cubic perovskite KBiO3 in Pm-3m, at 2 GPa
functional: WC
density of states at the Fermi energy: 0.483 states/eV per atom